Simulation summary

- o-hafnium dioxide (space group Pca2₁), titanium substituting for hafnium paired with the oxygen self-interstitial, charge -1, spin 1/2, about C1 symmetry, nucleus: O with 3 Hf at 2.06 to 2.15 Å, 2.44 Å from the atom with the most spin: HSE06 hybrid DFT (remark: this charge is never the stable one; the electron may be partly the host's own) principal ¹⁷O hyperfine value (smallest in size) -1.17 MHz, principal ¹⁷O hyperfine value (middle in size) -1.28 MHz, principal ¹⁷O hyperfine value (largest in size) -20.3 MHz, core-polarization part of the isotropic ¹⁷O hyperfine coupling 5.17 MHz
- amorphous SiO₂ surface carrying 4.1 × 10¹⁴ OH/cm², band of the Si-O stretch of OH bonded to Si (mixed with the bend of OH bonded to Si; the highest in wavenumber of 3 such; one mode per cell) at the reacting site after the step O-SiHCl2* + H2O → O-SiHCl(OH)* + HCl (earlier: SiHCl3 binds at O-H and loses Cl as HCl), supercell cross-section 1.5 nm²: rev-vdW-DF2 (remark: such values missed their lab check in r2SCAN+rVV10; one small patch, and a learned potential made the glass; the product may have lower forms) harmonic wavenumber 1001 cm-1